First-principles data

We ran MACE-MPA-0 (machine-learned potential) on FeCo2SiGe (#51) and found that its highest zone-centre vibration of the computed cell is 393.3 cm⁻¹ and its energy of mixing from FeCo2Ge2 and FeCo2Si2 in the Pmma structure is -1.536 meV/atom. We ran DFT-HSE06 on a (11-20) film of Y2PtAs2 (thickness t ≈ 8 Å (ordered-cell indices)) (remark: doubtful: this k-mesh is coarse for a metal) and found that its electron affinity is 3.58 eV.